DFT results

- polar orthorhombic (Pca21) HfO2 with Se on 6.25% of the anion sites, at zero stress, Hf32O60Se4 supercell without domain walls, tensor axes: 1 long axis, 3 along P (P = 0 in fluorite): DFT-r2SCAN (remark: not checked against measurements) piezo coefficient d33 -3.9 pm/V, piezo coefficient d31 -3.2 pm/V, piezo coefficient d32 1.1 pm/V, piezo coefficient d15 -1.4 pm/V, piezo coefficient d24 6.3 pm/V, d33,f (clamped film, along c) -4.45 pm/V
- ZrO2 (polar orthorhombic Pca2₁) doped with Eu on 6.25% of the cation sublattice and charge-balanced by vacancies on 1.56% of O sites, fully relaxed (zero stress), one Zr30Eu2O63 SQS realization, single ferroelectric domain, Voigt axes 1 ∥ long lattice vector and 3 ∥ P counted from fluorite: DFT-r2SCAN (remark: not checked against measurements) piezo coefficient d33 -1.1 pm/V, piezo coefficient d31 -1.2 pm/V, piezo coefficient d32 -3.6 pm/V, piezo coefficient d15 -1.1 pm/V, piezo coefficient d24 11.7 pm/V, d33,f (clamped film, along c) -2.64 pm/V
- polar orthorhombic (Pca21) Hf0.75Zr0.25O2 with Ge on 6.25% of the cation sites, stress-free, one quasi-random Hf23Zr7Ge2O64 cell, single domain, axis 1 the long one and 3 along the polarization as counted from fluorite: DFT-HSE06 (remark: not checked against measurements; uncertain, as one strain is very soft) piezo coefficient d33 -2.8 pm/V, piezo coefficient d31 -11.1 pm/V, piezo coefficient d32 -0.5 pm/V, piezo coefficient d15 -13.5 pm/V, piezo coefficient d24 7.4 pm/V
- wz-ZnS with a cation-site Cd concentration of 33.3%, zero external stress, random alloy modelled by one Zn32Cd16S48 SQS, no domain walls: DFT-HSE06 (remark: not checked against measurements) piezo coefficient d33 3.4 pm/V, piezo coefficient d31 -1.9 pm/V, piezo coefficient d15 -5.2 pm/V, d33,f (clamped film, along c) 2.03 pm/V
- Sr and Hf co-doped wurtzite AlN (12.5% and 12.5% of cation sites, respectively), zero external stress, random alloy modelled by one Al36Sr6Hf6N48 SQS, no domain walls: DFT-r2SCAN (remark: the same calculation in r2SCAN+rVV10 missed its lab check) piezo coefficient d33 7.6 pm/V, piezo coefficient d31 -3.4 pm/V, piezo coefficient d15 -3.9 pm/V, d33,f (clamped film, along c) 4.88 pm/V
- Na and Al co-doped wurtzite ZnO (25% and 25% of cation sites, respectively), zero external stress, random alloy modelled by one Zn24Na12Al12O48 SQS, no domain walls: r2SCAN+rVV10 (remark: this method missed its lab check) piezo coefficient d33 16.7 pm/V, piezo coefficient d31 -7.4 pm/V, piezo coefficient d15 -11.4 pm/V, d33,f (clamped film, along c) 8.58 pm/V
- polar orthorhombic (Pca21) HfO2 with V on 12.5% of the cation sites and N on 6.25% of the anion sites, stress-free, one quasi-random Hf28V4O60N4 cell, single domain, axis 1 the long one and 3 along the polarization as counted from fluorite: r2SCAN+rVV10 (remark: not checked against measurements) piezo coefficient d33 -3.4 pm/V, piezo coefficient d31 -10.5 pm/V, piezo coefficient d32 0.0 pm/V, piezo coefficient d15 -10.8 pm/V, piezo coefficient d24 5.8 pm/V, d33,f (clamped film, along c) -5.38 pm/V
- polar orthorhombic (Pca21) Hf0.5Zr0.5O2 with La on 6.25% of the cation sites, Gd on 6.25% of the cation sites and compensating vacancies on 3.12% of the O sites, stress-free, one quasi-random Hf14Zr14La2Gd2O62 cell, single domain, axis 1 the long one and 3 along the polarization as counted from fluorite: r2SCAN+rVV10 (remark: not checked against measurements) piezo coefficient d33 -1.9 pm/V, piezo coefficient d31 0.0 pm/V, piezo coefficient d32 -2.3 pm/V, piezo coefficient d15 2.3 pm/V, piezo coefficient d24 9.2 pm/V, d33,f (clamped film, along c) -2.73 pm/V
- polar o-Hf0.5Zr0.5O2 co-doped on the cation sublattice with Ba (6.25%) and W (6.25%), fully relaxed (zero stress), one Hf14Zr14Ba2W2O64 SQS realization, single ferroelectric domain, Voigt axes 1 ∥ long lattice vector and 3 ∥ P counted from fluorite: DFT (LDA) (remark: not checked against measurements; uncertain, as one strain is very soft) piezo coefficient d33 -4.7 pm/V, piezo coefficient d31 -3.2 pm/V, piezo coefficient d32 -0.7 pm/V, piezo coefficient d15 -2.3 pm/V, piezo coefficient d24 11.5 pm/V
- Hf0.5Zr0.5O2 (polar orthorhombic Pca2₁) doped with Tb on 18.8% of the cation sublattice and charge-balanced by vacancies on 4.69% of O sites, fully relaxed (zero stress), one Hf13Zr13Tb6O61 SQS realization, single ferroelectric domain, Voigt axes 1 ∥ long lattice vector and 3 ∥ P counted from fluorite: r2SCAN+rVV10 (remark: not checked against measurements; the polar phase is strongly distorted; a more distorted form of the stress-free polar phase is lower) piezo coefficient d33 -0.9 pm/V, piezo coefficient d31 4.7 pm/V, piezo coefficient d32 -2.2 pm/V, piezo coefficient d15 2.4 pm/V, piezo coefficient d24 11.5 pm/V, d33,f (clamped film, along c) -0.52 pm/V
- polar o-HfO2 co-doped on the cation sublattice with Sc (12.5%) and W (6.25%), fully relaxed (zero stress), one Hf26Sc4W2O64 SQS realization, single ferroelectric domain, Voigt axes 1 ∥ long lattice vector and 3 ∥ P counted from fluorite: DFT-r2SCAN (remark: not checked against measurements) piezo coefficient d33 -1.9 pm/V, piezo coefficient d31 -7.1 pm/V, piezo coefficient d32 -1.8 pm/V, piezo coefficient d15 -6.1 pm/V, piezo coefficient d24 5.8 pm/V, d33,f (clamped film, along c) -4.03 pm/V
- wz-ZnS with a cation-site Mg concentration of 33.3%, zero external stress, random alloy modelled by one Zn32Mg16S48 SQS, no domain walls: r2SCAN+rVV10 (remark: not checked against measurements) piezo coefficient d33 4.8 pm/V, piezo coefficient d31 -2.6 pm/V, piezo coefficient d15 -6.9 pm/V, d33,f (clamped film, along c) 2.91 pm/V
- Sc,Cl-codoped polar orthorhombic ZrO2 (Pca2₁) with Sc on 6.25% of cation sites and Cl on 3.12% of anion sites, fully relaxed (zero stress), one Zr30Sc2O62Cl2 SQS realization, single ferroelectric domain, Voigt axes 1 ∥ long lattice vector and 3 ∥ P counted from fluorite: DFT-PBEsol (remark: not checked against measurements) piezo coefficient d33 -3.3 pm/V, piezo coefficient d31 -2.8 pm/V, piezo coefficient d32 -3.2 pm/V, piezo coefficient d15 -3.9 pm/V, piezo coefficient d24 9.1 pm/V, d33,f (clamped film, along c) -5.23 pm/V
- Y,H-codoped polar orthorhombic ZrO2 (Pca2₁) with Y on 3.12% of cation sites and H on 1.56% of anion sites, fully relaxed (zero stress), one Zr31YO63H SQS realization, single ferroelectric domain, Voigt axes 1 ∥ long lattice vector and 3 ∥ P counted from fluorite: DFT-HSE06 (remark: not checked against measurements) piezo coefficient d33 -1.5 pm/V, piezo coefficient d31 -4.0 pm/V, piezo coefficient d32 -2.5 pm/V, piezo coefficient d15 -3.7 pm/V, piezo coefficient d24 7.1 pm/V, d33,f (clamped film, along c) -3.40 pm/V
- Mg and Sn co-doped wurtzite GaN (16.7% and 16.7% of cation sites, respectively), zero external stress, random alloy modelled by one Ga32Mg8Sn8N48 SQS, no domain walls: DFT (LDA) (remark: the same calculation in r2SCAN+rVV10 missed its lab check) piezo coefficient d33 5.0 pm/V, piezo coefficient d31 -2.4 pm/V, piezo coefficient d15 -4.7 pm/V, d33,f (clamped film, along c) 3.55 pm/V
- wz-Zn0.67Mg0.33O alloyed with S at an anion fraction of 8.33%, zero external stress, random alloy modelled by one Zn32Mg16O44S4 SQS, no domain walls: DFT-PBEsol (remark: the same calculation in r2SCAN+rVV10 missed its lab check) piezo coefficient d33 13.8 pm/V, piezo coefficient d31 -6.5 pm/V, piezo coefficient d15 -11.5 pm/V, d33,f (clamped film, along c) 7.16 pm/V